Computed values

Crystal, System, Theory, "Si–O distance for the bond formed in the reaction, in the product [Å]", "H–O distance for the bond formed in the reaction, in the product [Å]"
α-cristobalite SiO2(101) with 4.9 single silanols per nm², "reaction O-SiHMe2* + O3 → O-SiMe2(OOOH)* (oxidant's insertion; following O-H* + SiH2Me2 → O-SiHMe2* + H2; the grafted Si is bonded to one O of the surface), 1.63 nm² cell", r²SCAN+rVV10, 1.71, 0.97